DFT results

Al3InPAs3 (Cm)
functional: PET-OMat-S (machine-learned potential)
E_f: -0.2 eV atom⁻¹